ZrSnTe4 [Cmc21]
functional: r2SCAN+rVV10
lowest optical phonon frequency ω_opt(Γ): 31 cm^-1
ω_max(Γ) with LO–TO splitting: 225 cm^-1

antimony sulfide iodide [P3m1, #156]
functional: r2SCAN+rVV10
lowest optical phonon frequency ω_opt(Γ): 64 cm^-1
ω_max(Γ) with LO–TO splitting: 260 cm^-1
mean polar phonon frequency: 71 cm^-1

YAu₂Si₂ [I4/mmm, #139]
functional: DFT-PBEsol
lowest optical phonon frequency ω_opt(Γ): 55 cm^-1
ω_max(Γ) without LO-TO splitting: 487 cm^-1
in-phase vibration frequency of Y and its periodic replicas: 112 cm^-1

RbB₂F₇ [Pc, #7]
functional: r2SCAN+rVV10
lowest optical phonon frequency ω_opt(Γ): 33 cm^-1
ω_max(Γ) with LO–TO splitting: 1326 cm^-1